DFT results

Crystal, System, Functional, Remark, E_f of the substitutional defect relative to bulk Na and bulk Ru [eV]
Na on Ru's site in amorphous Ru37Ta37N26, mean over sites, RPBE on r2SCAN geometries, not checked against measurements; a learned potential made the glass; only 2 sites gave a value, 2.20